Calculated properties

The initial uptake of HfCl4 after the inhibitor acetic acid (100 Pa; a full layer wherever it stays) on a-Si3N4 (4.3 NH2/nm², 4.3 NH/nm²) vs. a-SiO2 (4.1 OH/nm²) (precursor pressure at the surface 10 Pa) was studied in transition-state theory on r2SCAN+rVV10 (no better than guessing on published processes) (remark: this method missed its lab check on sticking probabilities; first steps on ideal surfaces, not a film's selectivity; one patch of a glass that a learned potential made; the limits are for a further step that takes 1 s or no time; the slab has a lower form; this approach missed its lab check on selectivity; uptake on Si3N4 may be too high; uptake on SiO2 may be too low), where its lower-bound estimate of the decadic logarithm of the uptake-rate ratio of Si3N4 to SiO2 at 150 °C equals 0.0, its lower-bound estimate of the decadic logarithm of the uptake-rate ratio of Si3N4 to SiO2 at 250 °C equals -5.2, its upper end of the estimated range of log10 of the Si3N4-to-SiO2 uptake rate ratio at 150 °C equals 2.5 and its upper end of the estimated range of log10 of the Si3N4-to-SiO2 uptake rate ratio at 250 °C equals 2.9.